CeYZn2As2O2 (space group P4mm) by r²SCAN → cerium 5d band centre (filled states only, valence band top at zero) -5.10 eV, cerium 4f band centre (filled states only, valence band top at zero) -0.58 eV, yttrium 4d band centre (filled states only, valence band top at zero) -5.15 eV
calcium copper iridium oxide (CaCuIrO5) (space group P1) by r²SCAN → root-mean-square displacement of calcium atoms along a at 298 K 0.084 Å, b-axis RMS displacement of Ca at 298 K 0.088 Å, rms thermal displacement of Ca atoms parallel to c at 298 K 0.109 Å, root-mean-square displacement of copper atoms along a at 298 K 0.090 Å, b-axis RMS displacement of Cu at 298 K 0.080 Å, rms thermal displacement of Cu atoms parallel to c at 298 K 0.081 Å
24R-SiC (space group R3m) by r²SCAN → dimensionless Fröhlich coupling strength for electrons 0.465, Frohlich coupling strength for holes 0.648, h⁺ polaron binding energy 79 meV, polaron-renormalised hole mass 1.6 mₑ
K5AgBi2 (space group R-3m) by r²SCAN+rVV10 shifted to the HSE06 gap → coefficient of direct absorption for 589 nm light 22 per μm
Ca-Pd-Au compound Ca4PdAu (space group C2/c), 197Au Mössbauer spectroscopy by r²SCAN → Au quadrupole splitting 0.90 mm/s, gold electric field gradient (Vzz) 8.41 ×10²¹ V/m², Au-site field-gradient asymmetry parameter 0.18
Ru2Ge3 (space group Pbcn) by HSE → intrinsic Seebeck coefficient along the a axis at 600 K 579 uV/K, intrinsic Seebeck coefficient along the a axis at 900 K 386 uV/K, Seebeck tensor component Sbb at 600 K without doping 740 uV/K, Seebeck tensor component Sbb at 900 K without doping 499 uV/K, undoped c-axis Seebeck coefficient at 600 K 203 uV/K, undoped c-axis Seebeck coefficient at 900 K 125 uV/K
witherite (BaCO3) (space group Pnma), Y on Ba's site, in the growth that favours it most by r²SCAN with HSE06 band edges → energy of formation for net charge +1 with the electron chemical potential at the VBM -2.23 eV, energy of formation for net charge -1 with the electron chemical potential at the VBM 7.35 eV
yttrium nickel oxide (Y2Ni2O7) (space group Fd-3m) by GW (G0W0@r²SCAN) → theoretical band gap 1.4 eV
calcium iron iridium oxide (Ca2FeIrO6) (space group C2/m), 193Ir Mössbauer spectroscopy by r²SCAN → Ir quadrupole splitting 2.59 mm/s, iridium electric field gradient (Vzz) 15.8 ×10²¹ V/m², Ir-site field-gradient asymmetry parameter 0.63
zirconium titanium gold carbide (ZrTi2AuC) (space group P4/mmm) by r²SCAN → carbon electric field gradient (Vzz) 0.19 ×10²¹ V/m²
barium palladium rhodium oxide (BaPdRhO6) (space group P312) by r²SCAN + SOC → orbital moment per Rh atom (M ∥ c) 0.019 μB, orbital moment μL of Rh with magnetisation parallel to [1 −1 0] 0.022 μB, orbital moment μL of O with magnetisation parallel to [1 −1 0] 0.008 μB
sodium barium iridium oxide (NaBa3IrO6) (space group R-3c), 193Ir Mössbauer spectroscopy by r²SCAN → Ir quadrupole splitting 3.62 mm/s, iridium electric field gradient (Vzz) 23.4 ×10²¹ V/m², Ir-site field-gradient asymmetry parameter 0.14